With r2SCAN+rVV10, we obtain for Ru(EtCp)2 adsorbed on hydroxylated monoclinic HfO2(001), with 7.6 bridging OH per nm² (coverage 0.95 per nm², intact) a surface distortion energy of 0.08 eV, a ΔE_def of the adsorbate of 0.11 eV, an interaction energy between the distorted adsorbate and distorted surface of -1.22 eV and a non-local dispersion part of the adsorption energy of -0.79 eV. With r2SCAN+rVV10, we obtain for PH3 on the bare silver (111) surface (coverage 0.87 per nm², intact) a surface distortion energy of 0.02 eV, a ΔE_def of the adsorbate of 0.03 eV, an interaction energy between the distorted adsorbate and distorted surface of -0.66 eV, a non-local dispersion part of the adsorption energy of -0.21 eV, a ZPE change on adsorption of 0.05 eV and a highest adsorbate harmonic frequency of 2424 cm-1. Calculations on dicobalt hexacarbonyl tert-butylacetylene adsorbed on a free monolayer of WS2 (coverage 0.72 per nm², intact) with r2SCAN+rVV10 yield a surface distortion energy of 0.00 eV, a ΔE_def of the adsorbate of 0.01 eV, an interaction energy between the distorted adsorbate and distorted surface of -0.75 eV and a non-local dispersion part of the adsorption energy of -0.66 eV. With r2SCAN+rVV10, we obtain for SiMe3(NMe2) adsorbed on InP(100)-(2×2), ending in P dimers with one H each (coverage 0.72 per nm², intact) a surface distortion energy of 0.01 eV, a ΔE_def of the adsorbate of 0.03 eV, an interaction energy between the distorted adsorbate and distorted surface of -0.72 eV and a non-local dispersion part of the adsorption energy of -0.42 eV. Calculations on acetone adsorbed on bare monoclinic ZrO2(-111) (coverage 0.75 per nm², intact) with r2SCAN+rVV10 (remark: a bond of the surface opens) yield a surface distortion energy of 1.60 eV, a ΔE_def of the adsorbate of 1.93 eV, an interaction energy between the distorted adsorbate and distorted surface of -5.17 eV and a non-local dispersion part of the adsorption energy of -0.34 eV. Calculations on SiMe4 adsorbed on chlorinated rutile TiO2(110), with 2.6 terminal Cl and 2.6 bridging Cl per nm² (coverage 0.87 per nm², intact) with r2SCAN+rVV10 (remark: at best metastable, as a reacted form is lower in r2SCAN+rVV10) yield a surface distortion energy of 0.11 eV, a ΔE_def of the adsorbate of 0.08 eV, an interaction energy between the distorted adsorbate and distorted surface of -0.83 eV and a non-local dispersion part of the adsorption energy of -0.42 eV. Calculations on WCl5/a-Al2O3 (7.2 F nm⁻²) (coverage 0.90 per nm², intact) with r2SCAN+rVV10 (remark: partly dissociated, with a bond stretched by over 18%; one small patch, and a learned potential made the glass; the surface is metastable, as it has a lower form; a bond of the surface opens) yield a surface distortion energy of 8.23 eV, a ΔE_def of the adsorbate of 3.27 eV, an interaction energy between the distorted adsorbate and distorted surface of -13.68 eV, a non-local dispersion part of the adsorption energy of -0.55 eV, a ZPE change on adsorption of 0.04 eV and a highest adsorbate harmonic frequency of 578 cm-1. Calculations on trisilylamine adsorbed on Ge(100)-(2×1), with one OH and one H on each dimer, and every OH on the same side of the row (coverage 0.78 per nm², intact) with r2SCAN+rVV10 (remark: at best metastable, as a reacted form is lower in r2SCAN+rVV10) yield a surface distortion energy of 0.04 eV, a ΔE_def of the adsorbate of 0.15 eV, an interaction energy between the distorted adsorbate and distorted surface of -0.81 eV and a non-local dispersion part of the adsorption energy of -0.37 eV. With r2SCAN+rVV10, we obtain for N2 adsorbed on hydroxylated β-Ga2O3(010), with 5.8 terminal OH and 5.8 bridging OH per nm² (coverage 0.73 per nm², intact) a surface distortion energy of 0.01 eV, a ΔE_def of the adsorbate of 0.00 eV, an interaction energy between the distorted adsorbate and distorted surface of -0.21 eV, a non-local dispersion part of the adsorption energy of -0.12 eV, a ZPE change on adsorption of 0.02 eV and a highest adsorbate harmonic frequency of 2422 cm-1. With r2SCAN+rVV10, we obtain for EtSH adsorbed on diamond(111), with one H on each top C atom (coverage 1.14 per nm², intact) a surface distortion energy of 0.00 eV, a ΔE_def of the adsorbate of 0.00 eV, an interaction energy between the distorted adsorbate and distorted surface of -0.31 eV and a non-local dispersion part of the adsorption energy of -0.23 eV. Calculations on atomic N adsorbed on bare tetragonal SrTiO3(001), TiO2-ended (coverage 0.83 per nm²) with r2SCAN+rVV10 (remark: the real surface's reconstruction is left out; a bond of the surface opens) yield a surface distortion energy of 2.76 eV, an interaction energy between the distorted adsorbate and distorted surface of -5.22 eV, a non-local dispersion part of the adsorption energy of -0.09 eV, a ZPE change on adsorption of 0.10 eV and a highest adsorbate harmonic frequency of 1240 cm-1. Calculations on C2H6 adsorbed on fluorinated rutile SnO2(110), with 4.7 terminal F and 4.7 bridging F per nm² (coverage 0.78 per nm², intact) with r2SCAN+rVV10 yield a surface distortion energy of 0.00 eV, a ΔE_def of the adsorbate of 0.00 eV, an interaction energy between the distorted adsorbate and distorted surface of -0.24 eV and a non-local dispersion part of the adsorption energy of -0.16 eV.